* CsK₂AgO (P4/mmm): r2SCAN+rVV10 energy offset between the first and second valence bands 0.34 eV
* C₅H₄N₂O₂ (Pnma): r2SCAN+rVV10 energy offset between the first and second valence bands 0.00 eV
* Li₃Y₃HfS₈ (R3̄m): r2SCAN energy offset between the first and second valence bands 0.05 eV
* C₅H₈N₂S (Cmcm): r2SCAN+rVV10 energy offset between the first and second valence bands 0.37 eV
* TlCdSeCl (P3m1): r2SCAN+rVV10 energy offset between the first and second valence bands 0.20 eV
* CrVO4-type InPO₄ (Cmcm): r2SCAN energy offset between the first and second valence bands 0.00 eV
* C₁₂H₁₆MgO₈ (P2₁/c): r2SCAN+rVV10 energy offset between the first and second valence bands 0.00 eV
* Ag₃Cl₂F (I4/mmm): r2SCAN energy offset between the first and second valence bands 0.01 eV
* Ca₅NbN₅ (Cm): r2SCAN energy offset between the first and second valence bands 0.00 eV
* WOBr₄ (I4/m): r2SCAN+rVV10 energy offset between the first and second valence bands 0.00 eV
* high-temperature LiBH₄: r2SCAN energy offset between the first and second valence bands 0.00 eV
* chalcopyrite CuAlS₂: r2SCAN energy offset between the first and second valence bands 0.09 eV
* Ca₃Ta₂O₈ (I4₁/a): r2SCAN energy offset between the first and second valence bands 0.00 eV
* Ba₂NH (R3̄m): r2SCAN energy offset between the first and second valence bands 0.19 eV
* ScHfTaO6 (P42nm): r2SCAN energy offset between the first and second valence bands 0.25 eV
* C₂₂H₃₄O₄ (P1̄): r2SCAN+rVV10 energy offset between the first and second valence bands 0.09 eV